Computed values

[ωB97X-D3(BJ)] abstraction WF6(g) + GeH3(g) → WF5(g) + GeH3F(g): entropy change from separated reactants to the transition state on the doublet potential energy surface at 298 K and 1 bar = -108.9 J/(mol K), zero-point vibrational energy contribution to the enthalpy of activation from separated reactants along the doublet path = 0.6 kJ mol⁻¹
[ωB97X-D3(BJ)] gas-phase silylation Sc(acac)3 + SiH4 → Sc(SiH3)(acac)2 + Hacac, Hacac: acetylacetone (enol), acac: acetylacetonate: activation entropy ΔS‡ at 298 K and 1 bar for the singlet pathway from isolated reactants = -156.7 J/(mol K), zero-point energy correction to the activation enthalpy from separated reactants (singlet pathway) = 7.6 kJ mol⁻¹
[ωB97X-D3(BJ)] gas-phase formation of MoO2(CH3)2 and Al(CH3)2Br from MoO2(CH3)Br and Al(CH3)3 via ligand exchange: activation entropy ΔS‡ at 298 K and 1 bar for the singlet pathway from isolated reactants = -206.5 J/(mol K), zero-point energy correction to the activation enthalpy from separated reactants (singlet pathway) = 12.4 kJ mol⁻¹
[ωB97X-D3(BJ)] gas-phase abstraction Rh(EtCp)(cod) + H → Rh(cyclo[C(CHCH3)CHCHCHCH])(cod) + H2, cod: 1,5-cyclooctadiene: entropy change from separated reactants to the transition state on the doublet potential energy surface at 298 K and 1 bar = -93.3 J/(mol K), zero-point vibrational energy contribution to the enthalpy of activation from separated reactants along the doublet path = -7.6 kJ mol⁻¹
[ωB97X-D3(BJ)] the gas-phase protolysis TiBr3I + HI → TiBr2I2 + HBr: activation entropy ΔS‡ at 298 K and 1 bar for the singlet pathway from isolated reactants = -135.6 J/(mol K), zero-point energy correction to the activation enthalpy from separated reactants (singlet pathway) = -3.7 kJ mol⁻¹
[ωB97X-D3(BJ)] gas-phase reaction of Pt(CH3)2(COD) and BCl3 yielding Pt(CH3)(COD)Cl and BCl2CH3, cod: 1,5-cyclooctadiene: activation entropy ΔS‡ at 298 K and 1 bar for the singlet pathway from isolated reactants = -188.9 J/(mol K), zero-point energy correction to the activation enthalpy from separated reactants (singlet pathway) = 6.3 kJ mol⁻¹
[ωB97X-D3(BJ)] protonolysis reaction WBr5 + (CH3)2NNH2 → W(CH3N(CH3)NH)Br4 + HBr in the gas phase: entropy change from separated reactants to the transition state on the doublet potential energy surface at 298 K and 1 bar = -201.9 J/(mol K), zero-point vibrational energy contribution to the enthalpy of activation from separated reactants along the doublet path = -7.6 kJ mol⁻¹
[ωB97X-D3(BJ)] gas-phase PH3 activation by PtCl2(CO)2 through oxidative addition to yield PtH(PH2)Cl2(CO)2: activation entropy ΔS‡ at 298 K and 1 bar for the singlet pathway from isolated reactants = -140.3 J/(mol K), zero-point energy correction to the activation enthalpy from separated reactants (singlet pathway) = -0.1 kJ mol⁻¹
[PBE0-D3(BJ)] gas-phase reaction Mo(Me-amd)3 + H2 → MoH(Me-amd)2 + HMe-amd, Me-amd: N,N'-dimethylacetamidinato (remark: not checked against measurements; oxidative addition wasn't searched): entropy change from separated reactants to the transition state of one step (298 K, 1 bar) = -124 J/(mol K)
[ωB97X-D3(BJ)] gas-phase conversion of GeCl2(OH)2 to GeCl(OH)3 via protonolysis by H2O with release of HCl: activation entropy ΔS‡ at 298 K and 1 bar for the singlet pathway from isolated reactants = -172.5 J/(mol K), zero-point energy correction to the activation enthalpy from separated reactants (singlet pathway) = 10.8 kJ mol⁻¹
[ωB97X-D3(BJ)] abstraction Ti(CH3)Cl3(g) + Cl(g) → Ti(CH2)Cl3(g) + HCl(g): entropy change from separated reactants to the transition state on the doublet potential energy surface at 298 K and 1 bar = -109.2 J/(mol K), zero-point vibrational energy contribution to the enthalpy of activation from separated reactants along the doublet path = -17.9 kJ mol⁻¹
[ωB97X-D3(BJ)] gas-phase reaction Mo(MeCp)(CO)(NO) + SiH3NHSiH3 → MoH(N(SiH3)2)(MeCp)(CO)(NO), second reactant: a molecular model of an imide bridge; surface modeled: silicon nitride: activation entropy ΔS‡ at 298 K and 1 bar for the singlet pathway from isolated reactants = -200.0 J/(mol K), zero-point energy correction to the activation enthalpy from separated reactants (singlet pathway) = -4.8 kJ mol⁻¹
[ωB97X-D3(BJ)] gas-phase oxidative addition Rh(EtCp) + CH3CH2I → Rh(C2H5)(EtCp)I: Δ‡S at 298 K and 1 bar (triplet path, vs. separated reactants) = -182.8 J/(mol K), ZPE correction to ΔH‡ (triplet surface, relative to separated reactants) = -1.0 kJ mol⁻¹
[ωB97X-D3(BJ)] gas-phase protolysis WH(NH2)Cp2 + NH3 → W(NH2)2Cp2 + H2: activation entropy ΔS‡ at 298 K and 1 bar for the singlet pathway from isolated reactants = -147.7 J/(mol K), zero-point energy correction to the activation enthalpy from separated reactants (singlet pathway) = -7.3 kJ mol⁻¹
[ωB97X-D3(BJ)] gas-phase ligand exchange InCl3 + Si(CH3)3(N(CH3)2) → In(N(CH3)2)Cl2 + SiCl(CH3)3: activation entropy ΔS‡ at 298 K and 1 bar for the singlet pathway from isolated reactants = -209.4 J/(mol K), zero-point energy correction to the activation enthalpy from separated reactants (singlet pathway) = 8.5 kJ mol⁻¹
[ωB97X-D3(BJ)] the gas-phase oxidative addition CuI + CH4 → CuH(CH3)I: Δ‡S at 298 K and 1 bar (triplet path, vs. separated reactants) = -81.3 J/(mol K), ZPE correction to ΔH‡ (triplet surface, relative to separated reactants) = -17.9 kJ mol⁻¹
[ωB97X-D3(BJ)] gas-phase silylation MoH2(EtCp)2 + SiH4 → MoH(EtCp)2(SiH3) + H2: activation entropy ΔS‡ at 298 K and 1 bar for the singlet pathway from isolated reactants = -164.8 J/(mol K), zero-point energy correction to the activation enthalpy from separated reactants (singlet pathway) = 0.0 kJ mol⁻¹
[ωB97X-D3(BJ)] gas-phase reaction CuI + SiCl3 → Cu + SiCl3I: entropy change from separated reactants to the transition state on the doublet potential energy surface at 298 K and 1 bar = -158.7 J/(mol K), zero-point vibrational energy contribution to the enthalpy of activation from separated reactants along the doublet path = 2.1 kJ mol⁻¹
[ωB97X-D3(BJ)] ligand exchange Pt(acac)2 + SiH2I2 → Pt(acac)I + SiH2IOC(CH3)(CHC(CH3)(O)) in the gas phase, acac: acetylacetonate: activation entropy ΔS‡ at 298 K and 1 bar for the singlet pathway from isolated reactants = -164.5 J/(mol K), zero-point energy correction to the activation enthalpy from separated reactants (singlet pathway) = -2.8 kJ mol⁻¹
[ωB97X-D3(BJ)] the gas-phase protolysis W(OH)2Br3 + H2O → W(OH)3Br2 + HBr: entropy change from separated reactants to the transition state on the doublet potential energy surface at 298 K and 1 bar = -157.8 J/(mol K), zero-point vibrational energy contribution to the enthalpy of activation from separated reactants along the doublet path = -5.8 kJ mol⁻¹
[ωB97X-D3(BJ)] the gas-phase protolysis Ti(NH2)2Br2 + NH3 → Ti(NH2)3Br + HBr: activation entropy ΔS‡ at 298 K and 1 bar for the singlet pathway from isolated reactants = -151.1 J/(mol K), zero-point energy correction to the activation enthalpy from separated reactants (singlet pathway) = -5.8 kJ mol⁻¹
[ωB97X-D3(BJ)] gas-phase protolysis Rh(EtCp)(chd) + HCOOH → Rh(HCOO)(chd) + EtCpH, EtCpH: 1-ethylcyclopentadiene, chd: 1,3-cyclohexadiene: activation entropy ΔS‡ at 298 K and 1 bar for the singlet pathway from isolated reactants = -173.6 J/(mol K), zero-point energy correction to the activation enthalpy from separated reactants (singlet pathway) = -12.0 kJ mol⁻¹
[ωB97X-D3(BJ)] gas-phase conversion of GeH3OH to GeH2(OH)2 via protonolysis by H2O with release of H2: activation entropy ΔS‡ at 298 K and 1 bar for the singlet pathway from isolated reactants = -149.3 J/(mol K), zero-point energy correction to the activation enthalpy from separated reactants (singlet pathway) = -1.3 kJ mol⁻¹
[ωB97X-D3(BJ)] the gas-phase silylation SiBr4 + Si2Cl6 → SiBr3SiCl3 + SiBrCl3: activation entropy ΔS‡ at 298 K and 1 bar for the singlet pathway from isolated reactants = -180.8 J/(mol K), zero-point energy correction to the activation enthalpy from separated reactants (singlet pathway) = 0.0 kJ mol⁻¹
[ωB97X-D3(BJ)] gas-phase protolysis Ni(EtCp)2 + HCOOH → Ni(EtCp)(HCOO) + EtCpH, EtCpH: 1-ethylcyclopentadiene: Δ‡S at 298 K and 1 bar (triplet path, vs. separated reactants) = -172.9 J/(mol K), ZPE correction to ΔH‡ (triplet surface, relative to separated reactants) = -11.5 kJ mol⁻¹
[ωB97X-D3(BJ)] gas-phase formation of MoO2ClF and SiCl3F from MoO2F2 and SiCl4 via ligand exchange: activation entropy ΔS‡ at 298 K and 1 bar for the singlet pathway from isolated reactants = -167.3 J/(mol K), zero-point energy correction to the activation enthalpy from separated reactants (singlet pathway) = 2.6 kJ mol⁻¹
[ωB97X-D3(BJ)] gas-phase formation of ZnHCl and SiCl(CH3)3 from ZnCl2 and SiH(CH3)3 via ligand exchange: activation entropy ΔS‡ at 298 K and 1 bar for the singlet pathway from isolated reactants = -144.1 J/(mol K), zero-point energy correction to the activation enthalpy from separated reactants (singlet pathway) = 1.0 kJ mol⁻¹
[ωB97X-D3(BJ)] gas-phase abstraction MoH2(EtCp)2 + H → MoH2(cyclo[C(CHCH3)CHCHCHCH])(EtCp) + H2: entropy change from separated reactants to the transition state on the doublet potential energy surface at 298 K and 1 bar = -97.8 J/(mol K), zero-point vibrational energy contribution to the enthalpy of activation from separated reactants along the doublet path = -6.9 kJ mol⁻¹